[HISS] tetragonal MnScAsO (space group P4/nmm), ε_biax = +1% in the (001) plane (remark: without LO-TO splitting): highest phonon wavenumber at q = 0 (without LO–TO splitting) = 489 cm⁻¹
[PET-OMAD-S (machine-learned potential)] monoclinic ordered Mg0.2Zn0.8Se0.8Te0.2 (space group Cm) (remark: without LO-TO splitting): highest phonon wavenumber at q = 0 (without LO–TO splitting) = 285 cm⁻¹